Computed values

Within r²SCAN, a Zn atom (neighbours O at 1.92, 1.97, 2.03, 2.10 and 2.37 Å; nearest metal Zn at 3.00 Å; 4.25 Å from the defect) at an O vacancy with two H 3.8 and 4.0 Å away (charge +1; as unbonded H and H on metal; the missing O was bonded to 3 Ga; the metals nearest to the vacant site are Ga at 1.7 Å, Ga at 2.1 Å, Ga at 2.5 Å, Ga at 3.0 Å and Ga at 3.4 Å) in Ga-Zn-O in the amorphous phase (Ga:Zn at. ratio 5:1) (remark: a learned potential made the glass; this form is never the stable one in HSE06) is found to have a net s spin on the atom (in its PAW sphere) of 0.001 electrons, a net p spin on the atom (in its PAW sphere) of 0.001 electrons and a net d spin on the atom (in its PAW sphere) of 0.002 electrons.
An O atom (neighbours Ga at 1.86 Å (which has 4 O), In at 2.10 Å (4 O), In at 2.12 Å (5 O); 2.66 Å from the defect) at an O vacancy holding one H (charge 0; as H on metal; the missing O was bonded to 1 In, 1 Ga and 1 Zn; nearest metals Ga at 1.7 Å, Zn at 2.2 Å, In at 2.3 Å, Ga at 2.8 Å and Ga at 3.3 Å) in low-density a-InGaZnO4 model with ρ = 5.53 g·cm⁻³ was studied in LAK on r2SCAN geometries (remark: a learned potential made the glass; it may ionize in a larger cell; this form is never the stable one in HSE06), where its net s spin on the atom (in its PAW sphere) equals 0.008 electrons and its net p spin on the atom (in its PAW sphere) equals 0.060 electrons.
Within HSE06 on r2SCAN geometries, an In atom (neighbours O at 2.07, 2.15, 2.17 and 2.28 Å; H at 1.80 Å; nearest metal Ga at 2.95 Å; 1.8 Å from the defect) at an O vacancy holding one H (charge 0; as H on metal; the missing O was bonded to 1 In and 2 Ga; nearest metals Ga at 1.7 Å, In at 1.9 Å, Ga at 2.3 Å, Ga at 3.3 Å and In at 3.4 Å) in In-Ga-O in the amorphous phase (In:Ga at. ratio 1:5) (remark: a learned potential made the glass; this form is never the stable one in HSE06) is found to have a net s spin on the atom (in its PAW sphere) of -0.011 electrons, a net p spin on the atom (in its PAW sphere) of 0.029 electrons and a net d spin on the atom (in its PAW sphere) of 0.019 electrons.
A Zn atom (neighbours O at 1.92, 1.95, 2.05 and 2.15 Å; nearest metal Ga at 2.95 Å; 5.34 Å from the defect) at an O vacancy holding one H (charge 0; as H on metal; the missing O was bonded to 3 Ga; nearest metals Ga at 2.2 Å, Ga at 2.3 Å, Ga at 2.4 Å, Ga at 2.7 Å and Zn at 3.0 Å) in amorphous Ga-Zn oxide (Ga:Zn = 2:1) was studied in LAK on r2SCAN geometries (remark: a learned potential made the glass; this form is never the stable one in HSE06), where its net s spin on the atom (in its PAW sphere) equals 0.001 electrons, its net p spin on the atom (in its PAW sphere) equals 0.000 electrons and its net d spin on the atom (in its PAW sphere) equals 0.000 electrons.